When YLu3Ni4Sb4 (P-43m) is calculated with GGA-PBEsol, the GH is 66.68 GPa, the Young's modulus (Voigt–Reuss–Hill average) is 165.4 GPa, the highest zone-center phonon frequency of the computed cell is 219.2 cm⁻¹, the mixing enthalpy with respect to F-43m YNiSb and F-43m LuNiSb is 1.956 meV per atom, the Poisson's ratio νH in the Hill approximation is 0.240 and the longitudinal sound velocity vl (polycrystalline) is 4.579 km/s.
We ran r²SCAN on Cd2Sn2P3Sb (C2) (+4.5% biaxial strain in the (010) plane, other dimensions held) and found that its E(ε) − E(0) is 40.27 meV per atom and its average in-plane normal stress (+ tensile, − compressive) is 4.670 GPa.